{"compound": "wurtzite AlN", "space_group": "P63mc", "system": "Ga–vacancy complex (Ga_Al–V_N), charge +3, atom: Al with 4 N at 1.83 to 2.20 Å and 3 Al at 2.64 Å, 2.6 Å from the defect", "method": "r2SCAN ΔSCF", "remark": "such values missed their lab check, which had only other elements", "core-level Al 2p binding-energy shift (relative to the perfect crystal) [eV]": 1.72, "initial-state part of the Al 2p shift (relative to the perfect crystal) [eV]": 1.71, "final-state (screening) part of the Al 2p shift (relative to the perfect crystal) [eV]": 0.01}
{"compound": "amorphous Al2O3 capacitor with TiN(001) electrodes and 5.2 excess O atoms per nm²", "system": "Al atom (bonded to 4 O at 1.73 to 1.98 Å; 2.1 Å from the defect's centre; 3.6 Å into the amorphous Al2O3 from the electrode's outer plane) at an O vacancy (2.1 Å into the amorphous Al2O3 from the electrode's outer plane) in a stack", "method": "r2SCAN ΔSCF", "remark": "atoms' shifts narrowly missed their lab check; one small model of the interface; the stack has a lower, rebuilt form; the frozen core made Al's shifts 12% off in test molecules", "core-level Al 2p binding-energy shift (relative to the same atom without the defect) [eV]": 0.97}
{"compound": "non-crystalline Al2O3 layer over a non-crystalline InGaZnO4 underlayer", "system": "Al atom (bonded to 4 O at 1.74 to 1.79 Å; 2.2 Å from the defect's centre; 0.1 Å into the amorphous InGaZnO4 from the interface) at an O vacancy (charge 0; 0.2 Å into the amorphous InGaZnO4 from the interface) in a stack", "method": "HSE06 ΔSCF", "remark": "atoms' shifts narrowly missed their lab check; one small model of the interface; the frozen core made Al's shifts 12% off in test molecules", "core-level Al 2p binding-energy shift (relative to the same atom without the defect) [eV]": 0.10}
{"compound": "corundum (Al2O3)", "system": "La–Mg complex (La_Al–Mg_Al), charge -1, atom: Al with 6 O at 1.79 to 1.99 Å, 2.8 Å from the defect", "method": "HSE06 ΔSCF on r2SCAN geometries", "remark": "such values missed their lab check, which had only other elements", "core-level Al 2p binding-energy shift (relative to the perfect crystal) [eV]": -0.60}
{"compound": "Si3N4/Al0.25Ga0.75N (polar faces)", "system": "Al atom (bonded to 3 N at 1.85 to 1.89 Å; 2.0 Å from the defect's centre; 5.8 Å into the Al0.25Ga0.75N from the interface at the metal face (0001) of Al0.25Ga0.75N) at an N vacancy (charge +1; 5.8 Å into the Al0.25Ga0.75N from the interface at the N face (000-1) of Al0.25Ga0.75N) in a stack", "method": "PBEsol ΔSCF on HSE06 geometries", "remark": "atoms' shifts narrowly missed their lab check; one small model of the interface; the frozen core made Al's shifts 12% off in test molecules", "core-level Al 2p binding-energy shift (relative to the mean line inside the Al0.25Ga0.75N without the defect) [eV]": 0.56, "initial-state part of the Al 2p shift (relative to the mean line inside the Al0.25Ga0.75N without the defect) [eV]": 0.94, "final-state (screening) part of the Al 2p shift (relative to the mean line inside the Al0.25Ga0.75N without the defect) [eV]": -0.38}